Q: What does HSE06-D3(BJ) on r²SCAN+rVV10 geometries give for one N2 molecule on free-standing monolayer 1H-MoS2 with a vacancy of one Mo and three of its S neighbours (cut from the upper face) (remark: r2SCAN+rVV10 missed its lab check on the few such cases measured; the defect has reconstructed, with an atom moved to another site; one such state, which may not be the lowest)?
A: The energy relative to the free gas (chemisorbed) is -0.065 eV.

Q: What does rev-vdW-DF2 on r²SCAN+rVV10 geometries give for the system of one He atom and a single unsupported 1H-MoSe2 sheet without defects (remark: r2SCAN+rVV10 missed its lab check on the few such cases measured; partly strain, at r2SCAN+rVV10's lattice constant)?
A: The energy relative to the free gas (at the transition state for passing through) is 4.55 eV, the barrier to pass through the sheet from its physisorption well is 4.56 eV and the barrier from its well within the opening to the highest point of its way through is 0.080 eV.